DFT results

isolated neutral P–Ir atom pair, lowest electronic state found, relative to the separate atoms by scalar-relativistic PBE0 (remark: not checked against measurements) -> potential energy of interaction with the atoms 0.25 Å apart 10675.7 eV, potential energy of interaction with the atoms 0.3 Å apart 6818.9 eV, potential energy of interaction with the atoms 0.35 Å apart 4574.9 eV, potential energy of interaction with the atoms 0.4 Å apart 3176.5 eV, potential energy of interaction with the atoms 0.45 Å apart 2249.5 eV, potential energy of interaction with the atoms 0.5 Å apart 1621.0 eV
isolated neutral Sc–Pt atom pair, lowest electronic state found, relative to the separate atoms by scalar-relativistic PBE0 (remark: not checked against measurements) -> potential energy of interaction with the atoms 0.3 Å apart 9245.9 eV, potential energy of interaction with the atoms 0.35 Å apart 6196.1 eV, potential energy of interaction with the atoms 0.4 Å apart 4254.1 eV, potential energy of interaction with the atoms 0.45 Å apart 2992.1 eV, potential energy of interaction with the atoms 0.5 Å apart 2160.9 eV, potential energy of interaction with the atoms 0.6 Å apart 1200.4 eV
an isolated pair of neutral Al and Fe atoms, lowest electronic state found, relative to the separate atoms by scalar-relativistic LDA (remark: not checked against measurements) -> potential energy of interaction with the atoms 0.15 Å apart 11413.0 eV, potential energy of interaction with the atoms 0.2 Å apart 6516.2 eV, potential energy of interaction with the atoms 0.25 Å apart 4145.4 eV, potential energy of interaction with the atoms 0.3 Å apart 2752.1 eV, potential energy of interaction with the atoms 0.35 Å apart 1851.5 eV, potential energy of interaction with the atoms 0.4 Å apart 1284.9 eV
isolated neutral I–Bi atom pair, lowest electronic state found, relative to the separate atoms by scalar-relativistic Hartree-Fock (remark: not checked against measurements) -> potential energy of interaction with the atoms 0.9 Å apart 629.1 eV, potential energy of interaction with the atoms 1 Å apart 402.6 eV, potential energy of interaction with the atoms 1.1 Å apart 261.6 eV
isolated neutral Cl–Ba atom pair, lowest electronic state found, relative to the separate atoms by scalar-relativistic ωB97M-V (remark: not checked against measurements) -> potential energy of interaction with the atoms 2 Å apart 0.128 eV, potential energy of interaction with the atoms 2.2 Å apart -2.782 eV
isolated neutral O–As atom pair, lowest electronic state found, relative to the separate atoms by scalar-relativistic PBE0 (remark: not checked against measurements) -> potential energy of interaction with the atoms 0.45 Å apart 732.7 eV, potential energy of interaction with the atoms 0.5 Å apart 535.3 eV, potential energy of interaction with the atoms 0.6 Å apart 304.1 eV, potential energy of interaction with the atoms 0.7 Å apart 182.6 eV, potential energy of interaction with the atoms 0.8 Å apart 109.8 eV, potential energy of interaction with the atoms 0.9 Å apart 62.58 eV
isolated neutral Ga–Ta atom pair, lowest electronic state found, relative to the separate atoms by scalar-relativistic Hartree-Fock (remark: not checked against measurements) -> potential energy of interaction with the atoms 0.35 Å apart 7913.5 eV, potential energy of interaction with the atoms 0.4 Å apart 5337.9 eV, potential energy of interaction with the atoms 0.45 Å apart 3735.0 eV, potential energy of interaction with the atoms 0.5 Å apart 2683.6 eV, potential energy of interaction with the atoms 0.6 Å apart 1433.4 eV, potential energy of interaction with the atoms 0.7 Å apart 780.8 eV
isolated neutral Be–Ag atom pair, lowest electronic state found, relative to the separate atoms by scalar-relativistic Hartree-Fock (remark: not checked against measurements) -> potential energy of interaction with the atoms 0.125 Å apart 8638.5 eV, potential energy of interaction with the atoms 0.15 Å apart 6268.8 eV, potential energy of interaction with the atoms 0.2 Å apart 3711.6 eV, potential energy of interaction with the atoms 0.25 Å apart 2390.2 eV, potential energy of interaction with the atoms 0.3 Å apart 1584.4 eV, potential energy of interaction with the atoms 0.35 Å apart 1079.9 eV
an isolated pair of neutral Ar and W atoms, lowest electronic state found, relative to the separate atoms by scalar-relativistic LDA (remark: not checked against measurements; lacks spin-orbit coupling, which matters here) -> potential energy of interaction with the atoms 2.8 Å apart -0.011 eV, potential energy of interaction with the atoms 3 Å apart -0.062 eV, potential energy of interaction with the atoms 3.25 Å apart -0.080 eV
isolated neutral Na–Cs atom pair, lowest electronic state found, relative to the separate atoms by scalar-relativistic CCSD(T) (remark: not checked against measurements) -> potential energy of interaction with the atoms 0.2 Å apart 10577.8 eV, potential energy of interaction with the atoms 0.25 Å apart 6525.5 eV, potential energy of interaction with the atoms 0.3 Å apart 4344.7 eV, potential energy of interaction with the atoms 0.4 Å apart 2145.4 eV, potential energy of interaction with the atoms 0.45 Å apart 1553.8 eV, potential energy of interaction with the atoms 0.5 Å apart 1155.2 eV
isolated system of two neutral copper atoms, lowest electronic state found, relative to the separate atoms by scalar-relativistic Hartree-Fock (remark: not checked against measurements) -> potential energy of interaction with the atoms 2 Å apart 0.571 eV
isolated neutral Ag–I atom pair, lowest electronic state found, relative to the separate atoms by scalar-relativistic Hartree-Fock (remark: not checked against measurements) -> potential energy of interaction with the atoms 2.4 Å apart -1.459 eV
isolated neutral Se–Tl atom pair, lowest electronic state found, relative to the separate atoms by scalar-relativistic LDA (remark: not checked against measurements) -> potential energy of interaction with the atoms 0.8 Å apart 606.6 eV, potential energy of interaction with the atoms 0.9 Å apart 371.3 eV, potential energy of interaction with the atoms 1 Å apart 229.1 eV
isolated neutral Rb–Zr atom pair, lowest electronic state found, relative to the separate atoms by scalar-relativistic LDA (remark: not checked against measurements) -> potential energy of interaction with the atoms 2.2 Å apart 0.930 eV, potential energy of interaction with the atoms 2.4 Å apart -0.038 eV, potential energy of interaction with the atoms 2.6 Å apart -0.517 eV, potential energy of interaction with the atoms 2.8 Å apart -0.810 eV, potential energy of interaction with the atoms 3 Å apart -0.986 eV
isolated neutral Se–Re atom pair, lowest electronic state found, relative to the separate atoms by scalar-relativistic LDA (remark: not checked against measurements; lacks spin-orbit coupling, which matters here) -> potential energy of interaction with the atoms 1 Å apart 194.8 eV, potential energy of interaction with the atoms 1.1 Å apart 121.8 eV, potential energy of interaction with the atoms 1.2 Å apart 76.38 eV, potential energy of interaction with the atoms 1.3 Å apart 47.03 eV, potential energy of interaction with the atoms 1.4 Å apart 27.57 eV, potential energy of interaction with the atoms 1.5 Å apart 15.04 eV
isolated neutral F–Fe atom pair, lowest electronic state found, relative to the separate atoms by scalar-relativistic MP2 (remark: not checked against measurements) -> potential energy of interaction with the atoms 1.5 Å apart -3.416 eV
isolated neutral H–C atom pair, lowest electronic state found, relative to the separate atoms by scalar-relativistic PBE0 (remark: not checked against measurements) -> potential energy of interaction with the atoms 0.25 Å apart 128.8 eV, potential energy of interaction with the atoms 0.3 Å apart 89.63 eV, potential energy of interaction with the atoms 0.35 Å apart 63.14 eV, potential energy of interaction with the atoms 0.4 Å apart 44.58 eV, potential energy of interaction with the atoms 0.45 Å apart 31.30 eV, potential energy of interaction with the atoms 0.5 Å apart 21.68 eV
isolated neutral Na–Sc atom pair, lowest electronic state found, relative to the separate atoms by scalar-relativistic Hartree-Fock (remark: not checked against measurements) -> potential energy of interaction with the atoms 0.4 Å apart 1064.2 eV, potential energy of interaction with the atoms 0.45 Å apart 770.6 eV, potential energy of interaction with the atoms 0.5 Å apart 561.8 eV, potential energy of interaction with the atoms 0.6 Å apart 316.8 eV, potential energy of interaction with the atoms 0.7 Å apart 194.1 eV, potential energy of interaction with the atoms 0.8 Å apart 128.4 eV
an isolated pair of neutral Fe and Te atoms, lowest electronic state found, relative to the separate atoms by scalar-relativistic PBE0 (remark: not checked against measurements) -> potential energy of interaction with the atoms 0.3 Å apart 8458.0 eV, potential energy of interaction with the atoms 0.35 Å apart 5714.9 eV, potential energy of interaction with the atoms 0.4 Å apart 3997.9 eV, potential energy of interaction with the atoms 0.45 Å apart 2885.7 eV, potential energy of interaction with the atoms 0.5 Å apart 2079.4 eV, potential energy of interaction with the atoms 0.6 Å apart 1111.1 eV
isolated neutral Si–Cs atom pair, lowest electronic state found, relative to the separate atoms by scalar-relativistic Hartree-Fock (remark: not checked against measurements) -> potential energy of interaction with the atoms 2 Å apart 5.436 eV, potential energy of interaction with the atoms 2.2 Å apart 3.032 eV, potential energy of interaction with the atoms 2.4 Å apart 1.554 eV, potential energy of interaction with the atoms 2.6 Å apart 0.246 eV, potential energy of interaction with the atoms 2.8 Å apart -0.548 eV
isolated neutral Zn–Rh atom pair, lowest electronic state found, relative to the separate atoms by scalar-relativistic ωB97M-V (remark: not checked against measurements) -> potential energy of interaction with the atoms 0.7 Å apart 600.5 eV, potential energy of interaction with the atoms 0.8 Å apart 356.3 eV, potential energy of interaction with the atoms 0.9 Å apart 220.4 eV, potential energy of interaction with the atoms 1 Å apart 138.6 eV, potential energy of interaction with the atoms 1.1 Å apart 87.64 eV, potential energy of interaction with the atoms 1.2 Å apart 55.77 eV
isolated neutral Ne–Ag atom pair, lowest electronic state found, relative to the separate atoms by scalar-relativistic ωB97M-V (remark: not checked against measurements) -> potential energy of interaction with the atoms 1.1 Å apart 51.24 eV, potential energy of interaction with the atoms 1.2 Å apart 32.72 eV, potential energy of interaction with the atoms 1.3 Å apart 20.86 eV, potential energy of interaction with the atoms 1.4 Å apart 13.35 eV, potential energy of interaction with the atoms 1.5 Å apart 8.603 eV, potential energy of interaction with the atoms 1.6 Å apart 5.597 eV
isolated neutral He–As atom pair, lowest electronic state found, relative to the separate atoms by scalar-relativistic PBE0 (remark: not checked against measurements) -> potential energy of interaction with the atoms 0.07 Å apart 8023.9 eV, potential energy of interaction with the atoms 0.1 Å apart 4704.3 eV, potential energy of interaction with the atoms 0.125 Å apart 3282.5 eV, potential energy of interaction with the atoms 0.15 Å apart 2391.0 eV, potential energy of interaction with the atoms 0.2 Å apart 1368.5 eV, potential energy of interaction with the atoms 0.25 Å apart 843.3 eV
an isolated pair of neutral Sc and Zn atoms, lowest electronic state found, relative to the separate atoms by scalar-relativistic Hartree-Fock (remark: not checked against measurements) -> potential energy of interaction with the atoms 0.5 Å apart 1134.9 eV, potential energy of interaction with the atoms 0.6 Å apart 597.0 eV, potential energy of interaction with the atoms 0.7 Å apart 341.6 eV, potential energy of interaction with the atoms 0.8 Å apart 210.6 eV, potential energy of interaction with the atoms 0.9 Å apart 136.2 eV, potential energy of interaction with the atoms 1 Å apart 90.14 eV
isolated neutral Sn–W atom pair, lowest electronic state found, relative to the separate atoms by scalar-relativistic PBE0 (remark: not checked against measurements; lacks spin-orbit coupling, which matters here) -> potential energy of interaction with the atoms 1.1 Å apart 182.8 eV, potential energy of interaction with the atoms 1.2 Å apart 120.4 eV, potential energy of interaction with the atoms 1.3 Å apart 79.45 eV, potential energy of interaction with the atoms 1.4 Å apart 52.65 eV, potential energy of interaction with the atoms 1.5 Å apart 34.50 eV, potential energy of interaction with the atoms 1.6 Å apart 22.41 eV
isolated neutral B–Zn atom pair, lowest electronic state found, relative to the separate atoms by scalar-relativistic PBE0 (remark: not checked against measurements) -> potential energy of interaction with the atoms 0.8 Å apart 61.91 eV, potential energy of interaction with the atoms 0.9 Å apart 39.23 eV, potential energy of interaction with the atoms 1 Å apart 25.55 eV, potential energy of interaction with the atoms 1.1 Å apart 16.76 eV, potential energy of interaction with the atoms 1.2 Å apart 10.90 eV, potential energy of interaction with the atoms 1.3 Å apart 6.947 eV
isolated neutral Ru–Os atom pair, lowest electronic state found, relative to the separate atoms by scalar-relativistic CCSD(T) (remark: not checked against measurements; lacks spin-orbit coupling, which matters here) -> potential energy of interaction with the atoms 1.8 Å apart -0.979 eV, potential energy of interaction with the atoms 2 Å apart -2.512 eV
isolated neutral Ba–Pb atom pair, lowest electronic state found, relative to the separate atoms by scalar-relativistic MP2 (remark: not checked against measurements) -> potential energy of interaction with the atoms 1.1 Å apart 257.1 eV
an isolated pair of neutral Tc and Ru atoms, lowest electronic state found, relative to the separate atoms by scalar-relativistic ωB97M-V (remark: not checked against measurements) -> potential energy of interaction with the atoms 0.7 Å apart 913.3 eV, potential energy of interaction with the atoms 0.8 Å apart 531.1 eV, potential energy of interaction with the atoms 0.9 Å apart 308.1 eV, potential energy of interaction with the atoms 1 Å apart 181.2 eV, potential energy of interaction with the atoms 1.1 Å apart 106.8 eV, potential energy of interaction with the atoms 1.2 Å apart 62.23 eV
isolated neutral Zn–Zr atom pair, lowest electronic state found, relative to the separate atoms by scalar-relativistic PBE0 (remark: not checked against measurements) -> potential energy of interaction with the atoms 2.2 Å apart 0.478 eV, potential energy of interaction with the atoms 2.4 Å apart -0.231 eV, potential energy of interaction with the atoms 2.6 Å apart -0.506 eV
isolated neutral K–Au atom pair, lowest electronic state found, relative to the separate atoms by scalar-relativistic Hartree-Fock (remark: not checked against measurements) -> potential energy of interaction with the atoms 2.2 Å apart 1.084 eV, potential energy of interaction with the atoms 2.4 Å apart -0.041 eV
isolated neutral Ti–I atom pair, lowest electronic state found, relative to the separate atoms by scalar-relativistic ωB97M-V (remark: not checked against measurements) -> potential energy of interaction with the atoms 0.6 Å apart 1075.5 eV, potential energy of interaction with the atoms 0.7 Å apart 635.4 eV, potential energy of interaction with the atoms 0.8 Å apart 403.0 eV, potential energy of interaction with the atoms 0.9 Å apart 268.1 eV, potential energy of interaction with the atoms 1 Å apart 181.4 eV, potential energy of interaction with the atoms 1.1 Å apart 121.7 eV